compound & space group & system & method & result \\
\hline
MgMnInO₄ & P4₁22, No. 91 & for T = 600 K & r²SCAN+U & κph ∥ a 7.3 W/mK; lattice thermal conductivity along the b axis 7.3 W/mK; LTC along the c-axis 6.0 W/mK \\
SrBiO₂I & Cmcm, No. 63 & mobile holes (h⁺) & HSE06 + spin-orbit coupling & Seebeck coefficient at 600 K and a carrier concentration of 1e+18 cm⁻³ 766 uV/K; Seebeck coefficient at 600 K and a carrier concentration of 1e+19 cm⁻³ 567 uV/K; Seebeck coefficient at 600 K and a carrier concentration of 1e+20 cm⁻³ 370 uV/K; Seebeck coefficient at 600 K and a carrier concentration of 1e+21 cm⁻³ 179 uV/K \\